Simulation summary

Crystal, Space group, System, Functional, Ionization potential (IP) [eV]
Ge3O4 (100), P4_2/mbc, "top layer Ge (out of GeO2), then 2 O (out of GeO2) and Ge, from the bulk band edges", HSE06, 5.24
AgCuHgSiS4 (112), I-4, "top layer S, then 2 S, from the bulk band edges", r2SCAN, 5.71
BaCaV2O7, Pnma, "(101) surface, ending in 2 O over Ca, from the bulk band edges", r2SCAN, 7.26
Nb3Cl8, P-3m1, "(0001) surface, ending in 3 Cl over Cl, from the bulk band edges", r²SCAN+rVV10, 4.91
AgScCr2O8·2H2O (01-1), P-1, "top layer H, then a half-occupied layer of Ag and OH, from the bulk band edges", r2SCAN, 6.22
M'-type ytterbium tantalate (010), -, "top layer 2 O, then Yb, from the bulk band edges", r2SCAN, 7.83
Ba7Sn(BO3)6 (10-11), R-3, "top layer Ba, then 2 O, from the bulk band edges", HSE06, 4.98
rubidium tetrathiomolybdate (100), Pnma, "top layer S, then Rb, from the bulk band edges", HSE06, 5.61
Ca2LaSbO6 (10-1), P2_1/c, "top layer O, then O, O and Ca2LaSb, from the bulk band edges", r2SCAN, 5.86
thiospinel FeRh2S4 (100), -, "top layer Fe, then 2 S, from the bulk band edges", HSE06, 6.38
La2Fe2S5 (100), Cmc2_1, "top layer La2Fe2S5, then La2Fe2S5, from the bulk band edges", r2SCAN, 4.15
Rb2PaF7 (20-1), C2/c, "top layer a half-occupied layer of F, then a half-occupied layer of F and F, from the bulk band edges", r2SCAN, 9.13
Li2CeP2 (10-11), P-3m1, "top layer Li, then P, from the bulk band edges", HSE06, 4.63
MnSiN2, Pna21, "(100) surface, ending in N over MnSi, from the bulk band edges", r2SCAN, 4.72
AuCrS2 (01-15), R-3m, "top layer a half-occupied layer of Au, then S, from the bulk band edges", r2SCAN, 5.71
LuCu2O4 (111), C2/c, "top layer O, then LuO, from the bulk band edges", HSE06, 6.45